Computed values

Within r²SCAN, a Ga atom (bonded to 6 O; 3.43 Å from the defect) at interstitial H (charge -1; as a hydroxyl; nearest metals Ga at 2.4 Å, In at 2.4 Å, Ga at 2.6 Å, Ga at 2.7 Å and Ga at 3.3 Å) in amorphous In-Ga-Zn oxide (In:Ga:Zn = 1:4:1) (remark: not checked against measurements; a learned potential made the glass; metals trap two of the electrons, and in HSE06 such forms are almost never as stable as charge +1; includes a lasting rearrangement of the glass; without the cell's charged background, about 0.2 eV higher per unit of positive charge; with the core hole its sign may differ) is found to have an initial-state Ga 1s core-level shift (CLS) from the mean Ga binding energy in the defect-free film of -0.38 eV and an initial-state contribution to the Ga 1s binding energy shift, referenced to the same atom with no defect present of 0.20 eV.
Within r²SCAN, a Ga atom (bonded to 4 O; 3.60 Å from the defect) at an O vacancy holding one H (charge +1; as H on metal; the missing O was bonded to 1 In, 1 Ga and 2 Zn; nearest metals Ga at 1.9 Å, Zn at 2.0 Å, In at 2.3 Å, Zn at 2.6 Å and Ga at 3.5 Å) in amorphous InGaZnO4 of low density (5.53 g/cm³) (remark: not checked against measurements; a learned potential made the glass; without the cell's charged background, about 0.2 eV higher per unit of positive charge; with the core hole its sign may differ) is found to have an initial-state Ga 1s core-level shift (CLS) from the mean Ga binding energy in the defect-free film of 0.07 eV and an initial-state contribution to the Ga 1s binding energy shift, referenced to the same atom with no defect present of 0.10 eV.
Within r²SCAN, a Ga atom (bonded to 4 O; 3.42 Å from the defect) at an O vacancy holding one H (charge -1; as H on metal; the missing O was bonded to 3 Ga; nearest metals Ga at 1.3 Å, Ga at 2.0 Å, Ga at 2.4 Å, Ga at 3.0 Å and Ga at 3.5 Å) in amorphous ternary oxide containing gallium and zinc in a mole ratio of 5 to 1 (remark: not checked against measurements; a learned potential made the glass; metals trap two of the electrons, and in HSE06 such forms are almost never as stable as charge +1; without the cell's charged background, about 0.2 eV higher per unit of positive charge; with the core hole its sign may differ) is found to have an initial-state Ga 1s core-level shift (CLS) from the mean Ga binding energy in the defect-free film of 0.15 eV and an initial-state contribution to the Ga 1s binding energy shift, referenced to the same atom with no defect present of -0.03 eV.
A Ga atom (bonded to 5 O; 2.04 Å from the defect) at an O vacancy (charge +2; the missing O was bonded to 3 In and 1 Ga; nearest metals Ga at 2.0 Å, In at 2.3 Å, In at 2.5 Å, In at 2.7 Å and In at 3.3 Å) in amorphous ternary oxide containing indium and gallium in a mole ratio of 1 to 1 was studied in r²SCAN (remark: not checked against measurements; a learned potential made the glass; without the cell's charged background, about 0.2 eV higher per unit of positive charge; with the core hole its sign may differ), where its initial-state Ga 1s core-level shift (CLS) from the mean Ga binding energy in the defect-free film equals -0.07 eV and its initial-state contribution to the Ga 1s binding energy shift, referenced to the same atom with no defect present equals 0.13 eV.
A Ga atom (bonded to 5 O; 2.46 Å from the defect) at interstitial H (charge -1; as a hydroxyl; nearest metals Ga at 2.5 Å, In at 2.6 Å, In at 2.7 Å, Ga at 2.8 Å and In at 3.1 Å) in amorphous In-Ga-Zn oxide (In:Ga:Zn = 4:1:1) was studied in r²SCAN (remark: not checked against measurements; a learned potential made the glass; metals trap two of the electrons, and in HSE06 such forms are almost never as stable as charge +1; includes a lasting rearrangement of the glass; without the cell's charged background, about 0.2 eV higher per unit of positive charge; with the core hole its sign may differ), where its initial-state Ga 1s core-level shift (CLS) from the mean Ga binding energy in the defect-free film equals -0.04 eV and its initial-state contribution to the Ga 1s binding energy shift, referenced to the same atom with no defect present equals 0.08 eV.
A Ga atom (bonded to 5 O; to 6 O without the defect; 2.37 Å from the defect) at an O vacancy holding one H (charge +1; as H on metal; the missing O was bonded to 2 In and 2 Ga; nearest metals In at 2.0 Å, Ga at 2.3 Å, In at 2.3 Å, Ga at 2.4 Å and In at 2.9 Å) in amorphous In-Ga-Zn-O (In:Ga:Zn = 3:2:1) was studied in r²SCAN (remark: not checked against measurements; a learned potential made the glass; without the cell's charged background, about 0.2 eV higher per unit of positive charge; with the core hole its sign may differ), where its initial-state Ga 1s core-level shift (CLS) from the mean Ga binding energy in the defect-free film equals -0.17 eV and its initial-state contribution to the Ga 1s binding energy shift, referenced to the same atom with no defect present equals 0.31 eV.
Within r²SCAN, a Ga atom (bonded to 5 O; to 4 O without the defect; 3.90 Å from the defect) at an O vacancy (charge 0; the missing O was bonded to 2 In and 1 Ga; nearest metals Ga at 1.6 Å, In at 1.7 Å, In at 2.2 Å, Zn at 3.8 Å and In at 3.9 Å) in amorphous In-Ga-Zn oxide (In:Ga:Zn = 2:1:1) (remark: not checked against measurements; a learned potential made the glass; with the core hole its sign may differ) is found to have an initial-state Ga 1s core-level shift (CLS) from the mean Ga binding energy in the defect-free film of -0.07 eV and an initial-state contribution to the Ga 1s binding energy shift, referenced to the same atom with no defect present of 0.04 eV.
Within r²SCAN, a Ga atom (bonded to 5 O; 3.91 Å from the defect) at an O vacancy holding one H (charge +1; as H on metal; the missing O was bonded to 3 Ga; nearest metals Ga at 1.8 Å, Ga at 1.8 Å, Ga at 2.2 Å, Ga at 3.5 Å and Ga at 3.9 Å) in amorphous ternary oxide containing indium and gallium in a mole ratio of 1 to 5 (remark: not checked against measurements; a learned potential made the glass; without the cell's charged background, about 0.2 eV higher per unit of positive charge; with the core hole its sign may differ) is found to have an initial-state Ga 1s core-level shift (CLS) from the mean Ga binding energy in the defect-free film of -0.03 eV and an initial-state contribution to the Ga 1s binding energy shift, referenced to the same atom with no defect present of 0.11 eV.
Within r²SCAN, a Ga atom (bonded to 4 O; 3.88 Å from the defect) at an O vacancy (charge 0; the missing O was bonded to 1 Ga and 3 Zn; nearest metals Zn at 1.5 Å, Ga at 1.7 Å, Zn at 2.0 Å, Zn at 3.1 Å and Zn at 3.2 Å) in amorphous ternary oxide containing gallium and zinc in a mole ratio of 1 to 2 (remark: not checked against measurements; a learned potential made the glass; with the core hole its sign may differ) is found to have an initial-state Ga 1s core-level shift (CLS) from the mean Ga binding energy in the defect-free film of 0.29 eV and an initial-state contribution to the Ga 1s binding energy shift, referenced to the same atom with no defect present of -0.12 eV.
Within r²SCAN, a Ga atom (bonded to 4 O; 2.73 Å from the defect) at interstitial H (charge +1; as a hydroxyl; nearest metals In at 2.6 Å, Ga at 2.6 Å, In at 2.7 Å, Ga at 2.7 Å and Ga at 3.0 Å) in amorphous In-Ga-Zn-O (In:Ga:Zn = 2:2:1) (remark: not checked against measurements; a learned potential made the glass; without the cell's charged background, about 0.2 eV higher per unit of positive charge; with the core hole its sign may differ) is found to have an initial-state Ga 1s core-level shift (CLS) from the mean Ga binding energy in the defect-free film of 0.23 eV and an initial-state contribution to the Ga 1s binding energy shift, referenced to the same atom with no defect present of 0.22 eV.
Within r²SCAN, a Ga atom (bonded to 5 O; to 4 O without the defect; 3.77 Å from the defect) at interstitial H (charge -1; as H on metal; nearest metals Ga at 1.6 Å, Zn at 2.1 Å, Ga at 2.7 Å, Ga at 3.1 Å and Ga at 3.2 Å) in amorphous In-Ga-Zn-O (In:Ga:Zn = 1:2:1) (remark: not checked against measurements; a learned potential made the glass; usually not the lowest form at this charge; includes a lasting rearrangement of the glass; without the cell's charged background, about 0.2 eV higher per unit of positive charge; with the core hole its sign may differ) is found to have an initial-state Ga 1s core-level shift (CLS) from the mean Ga binding energy in the defect-free film of -0.10 eV and an initial-state contribution to the Ga 1s binding energy shift, referenced to the same atom with no defect present of -0.19 eV.
A Ga atom (bonded to 4 O; 3.57 Å from the defect) at an O vacancy holding one H (charge -1; as H on metal; the missing O was bonded to 2 Ga and 1 Zn; nearest metals Ga at 1.8 Å, Zn at 2.0 Å, Ga at 2.4 Å, Zn at 2.5 Å and Zn at 3.1 Å) in amorphous In-Ga-Zn-O (In:Ga:Zn = 1:3:6) was studied in r²SCAN (remark: not checked against measurements; a learned potential made the glass; it may ionize in a larger cell; metals trap two of the electrons, and in HSE06 such forms are almost never as stable as charge +1; without the cell's charged background, about 0.2 eV higher per unit of positive charge; with the core hole its sign may differ), where its initial-state Ga 1s core-level shift (CLS) from the mean Ga binding energy in the defect-free film equals -0.03 eV and its initial-state contribution to the Ga 1s binding energy shift, referenced to the same atom with no defect present equals -0.06 eV.
A Ga atom (bonded to 4 O; 2.86 Å from the defect) at interstitial H (charge -1; as a hydroxyl; nearest metals Ga at 2.4 Å, Zn at 2.7 Å, Ga at 2.9 Å, In at 3.1 Å and In at 3.2 Å) in amorphous In-Ga-Zn-O (In:Ga:Zn = 1:3:2) was studied in r²SCAN (remark: not checked against measurements; a learned potential made the glass; metals trap two of the electrons, and in HSE06 such forms are almost never as stable as charge +1; includes a lasting rearrangement of the glass; without the cell's charged background, about 0.2 eV higher per unit of positive charge; with the core hole its sign may differ), where its initial-state Ga 1s core-level shift (CLS) from the mean Ga binding energy in the defect-free film equals 0.00 eV and its initial-state contribution to the Ga 1s binding energy shift, referenced to the same atom with no defect present equals -0.01 eV.
A Ga atom (neighbours O at 1.79, 1.87 and 1.87 Å; H at 1.60 Å; nearest metal In at 3.04 Å; 1.6 Å from the defect) at an O vacancy holding one H (charge +1; as H on metal; the missing O was bonded to 2 In and 1 Ga; nearest metals Ga at 1.7 Å, In at 2.1 Å, In at 3.3 Å, In at 3.5 Å and Ga at 3.6 Å) in amorphous In-Ga-Zn-O (In:Ga:Zn = 2:3:1) was studied in r²SCAN (remark: not checked against measurements; a learned potential made the glass; without the cell's charged background, about 0.2 eV higher per unit of positive charge; with the core hole its sign may differ), where its initial-state Ga 1s core-level shift (CLS) from the mean Ga binding energy in the defect-free film equals 0.31 eV and its initial-state contribution to the Ga 1s binding energy shift, referenced to the same atom with no defect present equals 0.56 eV.
Within r²SCAN, a Ga atom (with a share of the trapped electrons; neighbours O at 1.83, 1.88 and 2.03 Å; nearest metal In at 2.70 Å; 2.69 Å from the defect) at an O vacancy holding one H (charge -1; as H on metal; the missing O was bonded to 1 In and 2 Ga; nearest metals Ga at 1.8 Å, In at 2.0 Å, Ga at 2.7 Å, Ga at 3.0 Å and Ga at 3.5 Å) in amorphous In-Ga oxide (In:Ga = 3:1) (remark: not checked against measurements; a learned potential made the glass; it may ionize in a larger cell; metals trap two of the electrons, and in HSE06 such forms are almost never as stable as charge +1; without the cell's charged background, about 0.2 eV higher per unit of positive charge; with the core hole its sign may differ) is found to have an initial-state Ga 1s core-level shift (CLS) from the mean Ga binding energy in the defect-free film of 0.06 eV and an initial-state contribution to the Ga 1s binding energy shift, referenced to the same atom with no defect present of 0.09 eV.
Within r²SCAN, a Ga atom (bonded to 5 O; 3.58 Å from the defect) at an O vacancy holding one H (charge -1; as H on metal; the missing O was bonded to 3 Ga; nearest metals Ga at 1.3 Å, Ga at 1.6 Å, Ga at 2.6 Å, Ga at 3.5 Å and Ga at 3.5 Å) in amorphous Ga$_{2}$O$_{3}$ (a-Ga$_{2}$O$_{3}$) (remark: not checked against measurements; a learned potential made the glass; metals trap two of the electrons, and in HSE06 such forms are almost never as stable as charge +1; without the cell's charged background, about 0.2 eV higher per unit of positive charge; with the core hole its sign may differ) is found to have an initial-state Ga 1s core-level shift (CLS) from the mean Ga binding energy in the defect-free film of -0.24 eV and an initial-state contribution to the Ga 1s binding energy shift, referenced to the same atom with no defect present of -0.04 eV.
Within r²SCAN, a Ga atom (bonded to 4 O; 3.29 Å from the defect) at interstitial H (charge -1; as H on metal; nearest metals Zn at 1.9 Å, In at 2.0 Å, In at 2.2 Å, Zn at 3.2 Å and Ga at 3.3 Å) in amorphous In-Ga-Zn-O (In:Ga:Zn = 5:1:6) (remark: not checked against measurements; a learned potential made the glass; usually not the lowest form at this charge; without the cell's charged background, about 0.2 eV higher per unit of positive charge; with the core hole its sign may differ) is found to have an initial-state Ga 1s core-level shift (CLS) from the mean Ga binding energy in the defect-free film of 0.01 eV and an initial-state contribution to the Ga 1s binding energy shift, referenced to the same atom with no defect present of -0.20 eV.
A Ga atom (bonded to 4 O; 3.56 Å from the defect) at interstitial H (charge -1; as H on metal; nearest metals Ga at 1.6 Å, Ga at 2.2 Å, Ga at 3.0 Å, Zn at 3.1 Å and Zn at 3.3 Å) in amorphous ternary oxide containing gallium and zinc in a mole ratio of 1 to 1 was studied in r²SCAN (remark: not checked against measurements; a learned potential made the glass; usually not the lowest form at this charge; without the cell's charged background, about 0.2 eV higher per unit of positive charge; with the core hole its sign may differ), where its initial-state Ga 1s core-level shift (CLS) from the mean Ga binding energy in the defect-free film equals 0.13 eV and its initial-state contribution to the Ga 1s binding energy shift, referenced to the same atom with no defect present equals -0.02 eV.
Within r²SCAN, a Ga atom (with a share of the trapped electrons; neighbours O at 1.87, 1.87 and 1.98 Å; nearest metal In at 2.71 Å; 2.09 Å from the defect) at an O vacancy holding one H (charge -1; as H on metal; the missing O was bonded to 1 Ga and 2 Zn; nearest metals Zn at 2.0 Å, Zn at 2.0 Å, Ga at 2.1 Å, In at 2.6 Å and Ga at 3.3 Å) in amorphous In-Ga-Zn-O (In:Ga:Zn = 5:1:3) (remark: not checked against measurements; a learned potential made the glass; metals trap two of the electrons, and in HSE06 such forms are almost never as stable as charge +1; without the cell's charged background, about 0.2 eV higher per unit of positive charge; with the core hole its sign may differ) is found to have an initial-state Ga 1s core-level shift (CLS) from the mean Ga binding energy in the defect-free film of 0.45 eV and an initial-state contribution to the Ga 1s binding energy shift, referenced to the same atom with no defect present of 0.14 eV.
A Ga atom (bonded to 4 O; 2.76 Å from the defect) at interstitial H (charge +1; as a hydroxyl; nearest metals Ga at 2.2 Å, Ga at 2.3 Å, Ga at 2.6 Å, Ga at 2.8 Å and Ga at 3.4 Å) in amorphous ternary oxide containing gallium and zinc in a mole ratio of 2 to 1 was studied in r²SCAN (remark: not checked against measurements; a learned potential made the glass; without the cell's charged background, about 0.2 eV higher per unit of positive charge; with the core hole its sign may differ), where its initial-state Ga 1s core-level shift (CLS) from the mean Ga binding energy in the defect-free film equals 0.04 eV and its initial-state contribution to the Ga 1s binding energy shift, referenced to the same atom with no defect present equals -0.03 eV.
Within r²SCAN, a Ga atom (neighbours O at 1.83, 1.84, 1.87 and 1.93 Å; nearest metal Zn at 2.87 Å) in amorphous ternary oxide containing gallium and zinc in a mole ratio of 1 to 5 (no defects, quench #1) (remark: not checked against measurements; a learned potential made the glass) is found to have an initial-state Ga 1s core-level shift (CLS) from the mean Ga binding energy in the defect-free film of 0.12 eV.
A Ga atom (bonded to 4 O; 1.93 Å from the defect) at an O vacancy (charge 0; the missing O was bonded to 2 In and 1 Ga; nearest metals In at 1.5 Å, In at 1.8 Å, Ga at 1.9 Å, Ga at 3.5 Å and In at 3.6 Å) in amorphous ternary oxide containing indium and gallium in a mole ratio of 2 to 1 was studied in r²SCAN (remark: not checked against measurements; a learned potential made the glass; with the core hole its sign may differ), where its initial-state Ga 1s core-level shift (CLS) from the mean Ga binding energy in the defect-free film equals -0.02 eV and its initial-state contribution to the Ga 1s binding energy shift, referenced to the same atom with no defect present equals 0.32 eV.
A Ga atom (neighbours O at 1.84, 1.85, 1.86 and 1.88 Å; nearest metal Ga at 2.87 Å; 2.15 Å from the defect) at an O vacancy (charge +2; the missing O was bonded to 4 Ga; nearest metals Ga at 2.1 Å, Ga at 2.1 Å, Ga at 2.1 Å, Ga at 2.2 Å and Ga at 3.3 Å) in amorphous ternary oxide containing indium and gallium in a mole ratio of 1 to 2 was studied in r²SCAN (remark: not checked against measurements; a learned potential made the glass; without the cell's charged background, about 0.2 eV higher per unit of positive charge; with the core hole its sign may differ), where its initial-state Ga 1s core-level shift (CLS) from the mean Ga binding energy in the defect-free film equals 0.64 eV and its initial-state contribution to the Ga 1s binding energy shift, referenced to the same atom with no defect present equals 0.58 eV.
Within r²SCAN, a Ga atom (neighbours O at 1.83, 1.89, 2.01 and 2.16 Å; H at 1.58 Å; nearest metal In at 2.90 Å; 1.58 Å from the defect) at an O vacancy holding one H (charge +1; as H on metal; the missing O was bonded to 1 Ga and 3 Zn; nearest metals Ga at 1.7 Å, Zn at 1.9 Å, Zn at 2.5 Å, Zn at 2.6 Å and Zn at 3.2 Å) in amorphous In-Ga-Zn-O (In:Ga:Zn = 1:1:4) (remark: not checked against measurements; a learned potential made the glass; includes a lasting rearrangement of the glass; without the cell's charged background, about 0.2 eV higher per unit of positive charge; with the core hole its sign may differ) is found to have an initial-state Ga 1s core-level shift (CLS) from the mean Ga binding energy in the defect-free film of 0.46 eV and an initial-state contribution to the Ga 1s binding energy shift, referenced to the same atom with no defect present of 0.19 eV.